- tetragonal Na2Mn2PAs (#99), spins alternating (110) planes: revPBE calculated energy gap 0.0 eV
- Ti2P2As3I3 (Cm), +3% uniaxial strain along [010]: PBE+D3(BJ) mean atomic volume 25 Å3/atom
- monoclinic TiW2NbO8 (#10): DFT (r2SCAN) density of electronic states g(E) within roughly 0.4 eV on either side of the Fermi level 0.479 states/eV per atom
- tetragonal In2PAs (#115), +1.2% biaxial strain in the (001) plane: DFT (PBEsol) calculated energy gap 0.0 eV